{"formula": "monoclinic IrAsP", "sg": "P21/c", "xc": "r2SCAN shifted to the HSE06 gap", "computed onset above band gap [eV]": 0.50, "onset of direct absorption at 10 per μm [eV]": 2.17, "direct absorption at 589 nm [per μm]": 7.0, "efficiency of an ideal solar cell 0.5 μm thick by direct absorption [%]": 17.7}
{"formula": "triclinic C12H8ClNO2S2", "sg": "P-1", "xc": "r2SCAN+rVV10 shifted to the HSE06 gap", "computed onset above band gap [eV]": 0.09, "onset of direct absorption at 10 per μm [eV]": 3.04, "direct absorption at 589 nm [per μm]": 0.00, "efficiency of an ideal solar cell 0.5 μm thick by direct absorption [%]": 8.9}
{"formula": "monoclinic Ba4PdRe2O12", "sg": "C2/m", "xc": "r2SCAN shifted to the HSE06 gap", "computed onset above band gap [eV]": 0.25, "onset of direct absorption at 10 per μm [eV]": 3.03, "direct absorption at 589 nm [per μm]": 0.00, "efficiency of an ideal solar cell 0.5 μm thick by direct absorption [%]": 8.3}
{"formula": "orthorhombic MnS", "sg": "Amm2", "xc": "r2SCAN shifted to the HSE06 gap", "computed onset above band gap [eV]": 0.38, "onset of direct absorption at 10 per μm [eV]": 3.16, "direct absorption at 589 nm [per μm]": 0.00, "efficiency of an ideal solar cell 0.5 μm thick by direct absorption [%]": 5.4}
{"formula": "hexagonal Rb6BiSb", "sg": "P-6m2", "xc": "r2SCAN+rVV10 shifted to the HSE06 gap", "computed onset above band gap [eV]": 0.21, "onset of direct absorption at 10 per μm [eV]": 1.69, "direct absorption at 589 nm [per μm]": 26, "efficiency of an ideal solar cell 0.5 μm thick by direct absorption [%]": 10.6}
{"formula": "orthorhombic Rb2PdPt2S4", "sg": "Fmmm", "xc": "r2SCAN+rVV10 shifted to the HSE06 gap", "computed onset above band gap [eV]": 0.01, "onset of direct absorption at 10 per μm [eV]": 2.87, "direct absorption at 589 nm [per μm]": 3.8, "efficiency of an ideal solar cell 0.5 μm thick by direct absorption [%]": 25.8}
{"formula": "Sc2V4O9", "sg": "P2/c", "xc": "r2SCAN+U shifted to the HSE06 gap", "computed onset above band gap [eV]": 0.04, "onset of direct absorption at 10 per μm [eV]": 2.69, "direct absorption at 589 nm [per μm]": 0.00, "efficiency of an ideal solar cell 0.5 μm thick by direct absorption [%]": 14.1}
{"formula": "monoclinic RbAcPdO3", "sg": "C2/m", "xc": "r2SCAN shifted to the HSE06 gap", "computed onset above band gap [eV]": 1.17, "onset of direct absorption at 10 per μm [eV]": 3.37, "direct absorption at 589 nm [per μm]": 0.00, "efficiency of an ideal solar cell 0.5 μm thick by direct absorption [%]": 2.7}
{"formula": "tetragonal RbMg4AsP2", "sg": "P4/mmm", "xc": "r2SCAN+rVV10 shifted to the HSE06 gap", "computed onset above band gap [eV]": 0.62, "onset of direct absorption at 10 per μm [eV]": 3.34, "direct absorption at 589 nm [per μm]": 0.00, "efficiency of an ideal solar cell 0.5 μm thick by direct absorption [%]": 10.0}
{"formula": "monoclinic Na2TcI8", "sg": "C2/m", "xc": "r2SCAN+rVV10 shifted to the HSE06 gap", "computed onset above band gap [eV]": 0.42, "onset of direct absorption at 10 per μm [eV]": 2.30, "direct absorption at 589 nm [per μm]": 1.7, "efficiency of an ideal solar cell 0.5 μm thick by direct absorption [%]": 18.2}
{"formula": "monoclinic Na2Sc2TiS6", "sg": "C2/m", "xc": "r2SCAN shifted to the HSE06 gap", "computed onset above band gap [eV]": 0.41, "onset of direct absorption at 10 per μm [eV]": 2.37, "direct absorption at 589 nm [per μm]": 0.00, "efficiency of an ideal solar cell 0.5 μm thick by direct absorption [%]": 13.5}
{"formula": "monoclinic Co3Mn3Sn2O16", "sg": "Cm", "xc": "r2SCAN+U shifted to the HSE06 gap", "computed onset above band gap [eV]": 0.04, "onset of direct absorption at 10 per μm [eV]": 2.94, "direct absorption at 589 nm [per μm]": 0.00, "efficiency of an ideal solar cell 0.5 μm thick by direct absorption [%]": 8.0}
{"formula": "monoclinic MgZnNi4O8", "sg": "C2/m", "xc": "r2SCAN+U shifted to the HSE06 gap", "computed onset above band gap [eV]": 0.70, "onset of direct absorption at 10 per μm [eV]": 3.24, "direct absorption at 589 nm [per μm]": 0.00, "efficiency of an ideal solar cell 0.5 μm thick by direct absorption [%]": 8.5}
{"formula": "monoclinic CsRb2NpF6", "sg": "C2/m", "xc": "r2SCAN shifted to the HSE06 gap", "computed onset above band gap [eV]": 2.30, "onset of direct absorption at 10 per μm [eV]": 4.76, "direct absorption at 589 nm [per μm]": 0.041, "efficiency of an ideal solar cell 0.5 μm thick by direct absorption [%]": 2.8}
{"formula": "orthorhombic Dy2S3", "sg": "Pnma", "xc": "r2SCAN shifted to the HSE06 gap", "remark": "4f levels left out", "computed onset above band gap [eV]": 0.62, "onset of direct absorption at 10 per μm [eV]": 3.19, "direct absorption at 589 nm [per μm]": 1.0, "efficiency of an ideal solar cell 0.5 μm thick by direct absorption [%]": 12.5}
{"formula": "orthorhombic LaCrS3", "sg": "Pnma", "xc": "r2SCAN shifted to the HSE06 gap", "computed onset above band gap [eV]": 0.64, "onset of direct absorption at 10 per μm [eV]": 2.15, "direct absorption at 589 nm [per μm]": 7.2, "efficiency of an ideal solar cell 0.5 μm thick by direct absorption [%]": 17.2}
{"formula": "monoclinic CaAg2NpCl8", "sg": "P2/m", "xc": "r2SCAN+rVV10 shifted to the HSE06 gap", "computed onset above band gap [eV]": 0.04, "onset of direct absorption at 10 per μm [eV]": 3.09, "direct absorption at 589 nm [per μm]": 0.00, "efficiency of an ideal solar cell 0.5 μm thick by direct absorption [%]": 18.5}
{"formula": "tetragonal Cs2KSnBr6", "sg": "I4/m", "xc": "r2SCAN+rVV10 shifted to the HSE06 gap", "computed onset above band gap [eV]": 0.19, "onset of direct absorption at 10 per μm [eV]": 0.87, "direct absorption at 589 nm [per μm]": 0.00, "efficiency of an ideal solar cell 0.5 μm thick by direct absorption [%]": 3.2}
{"formula": "monoclinic Rb3CePu2O9", "sg": "Cm", "xc": "r2SCAN shifted to the HSE06 gap", "computed onset above band gap [eV]": 0.01, "onset of direct absorption at 10 per μm [eV]": 2.29, "direct absorption at 589 nm [per μm]": 0.00, "efficiency of an ideal solar cell 0.5 μm thick by direct absorption [%]": 17.0}
{"formula": "triclinic Na6HfF12", "sg": "P-1", "xc": "r2SCAN shifted to the HSE06 gap", "computed onset above band gap [eV]": 0.00, "onset of direct absorption at 10 per μm [eV]": 2.26, "direct absorption at 589 nm [per μm]": 0.00, "efficiency of an ideal solar cell 0.5 μm thick by direct absorption [%]": 17.8}
{"formula": "monoclinic Cu2NpSb2O4Se2", "sg": "C2/m", "xc": "r2SCAN shifted to the HSE06 gap", "computed onset above band gap [eV]": 0.26, "onset of direct absorption at 10 per μm [eV]": 2.61, "direct absorption at 589 nm [per μm]": 5.5, "efficiency of an ideal solar cell 0.5 μm thick by direct absorption [%]": 22.5}
{"formula": "BaAg2GeSeS3", "sg": "Cm", "xc": "r2SCAN+rVV10 shifted to the HSE06 gap", "computed onset above band gap [eV]": 1.25, "onset of direct absorption at 10 per μm [eV]": 3.18, "direct absorption at 589 nm [per μm]": 0.016, "efficiency of an ideal solar cell 0.5 μm thick by direct absorption [%]": 4.7}
{"formula": "monoclinic Fe6O5F7", "sg": "C2", "xc": "r2SCAN+U shifted to the HSE06 gap", "computed onset above band gap [eV]": 0.04, "onset of direct absorption at 10 per μm [eV]": 3.17, "direct absorption at 589 nm [per μm]": 0.00, "efficiency of an ideal solar cell 0.5 μm thick by direct absorption [%]": 13.7}
{"formula": "orthorhombic Ca2UH8", "sg": "Immm", "xc": "r2SCAN shifted to the HSE06 gap", "computed onset above band gap [eV]": 0.11, "onset of direct absorption at 10 per μm [eV]": 3.92, "direct absorption at 589 nm [per μm]": 0.00, "efficiency of an ideal solar cell 0.5 μm thick by direct absorption [%]": 11.0}
{"formula": "RbAu4TlP2", "sg": "I-4", "xc": "r2SCAN shifted to the HSE06 gap + spin-orbit coupling", "computed onset above band gap [eV]": 0.30, "onset of direct absorption at 10 per μm [eV]": 1.54, "direct absorption at 589 nm [per μm]": 47, "efficiency of an ideal solar cell 0.5 μm thick by direct absorption [%]": 24.2}
{"formula": "orthorhombic CsRbAuAs", "sg": "Ama2", "xc": "r2SCAN+rVV10 shifted to the HSE06 gap", "computed onset above band gap [eV]": 0.24, "onset of direct absorption at 10 per μm [eV]": 2.23, "direct absorption at 589 nm [per μm]": 4.2, "efficiency of an ideal solar cell 0.5 μm thick by direct absorption [%]": 25.0}
{"formula": "triclinic Tl2Ag5F12", "sg": "P-1", "xc": "r2SCAN shifted to the HSE06 gap", "computed onset above band gap [eV]": 0.21, "onset of direct absorption at 10 per μm [eV]": 2.08, "efficiency of an ideal solar cell 0.5 μm thick by direct absorption [%]": 20.4}
{"formula": "NiSi64", "sg": "R-3m", "xc": "r2SCAN shifted to the HSE06 gap", "computed onset above band gap [eV]": 0.89, "onset of direct absorption at 10 per μm [eV]": 2.83, "direct absorption at 589 nm [per μm]": 3.0, "efficiency of an ideal solar cell 0.5 μm thick by direct absorption [%]": 14.9}
{"formula": "FrEuSb", "sg": "P4/nmm", "xc": "r2SCAN+rVV10 shifted to the HSE06 gap", "computed onset above band gap [eV]": 0.12, "onset of direct absorption at 10 per μm [eV]": 1.72, "direct absorption at 589 nm [per μm]": 12, "efficiency of an ideal solar cell 0.5 μm thick by direct absorption [%]": 26.8}
{"formula": "tetragonal Ba3Hf2Se7", "sg": "I4/mmm", "xc": "r2SCAN+rVV10 shifted to the HSE06 gap", "computed onset above band gap [eV]": 0.41, "onset of direct absorption at 10 per μm [eV]": 2.29, "direct absorption at 589 nm [per μm]": 5.5, "efficiency of an ideal solar cell 0.5 μm thick by direct absorption [%]": 17.8}
{"formula": "BaSiTe3", "sg": "P-1", "xc": "r2SCAN+rVV10 shifted to the HSE06 gap", "computed onset above band gap [eV]": 0.21, "onset of direct absorption at 10 per μm [eV]": 2.20, "direct absorption at 589 nm [per μm]": 6.5, "efficiency of an ideal solar cell 0.5 μm thick by direct absorption [%]": 25.2}
{"formula": "KIn4I5", "sg": "I4/m", "xc": "r2SCAN+rVV10 shifted to the HSE06 gap", "computed onset above band gap [eV]": 0.02, "onset of direct absorption at 10 per μm [eV]": 2.75, "direct absorption at 589 nm [per μm]": 1.4, "efficiency of an ideal solar cell 0.5 μm thick by direct absorption [%]": 20.3}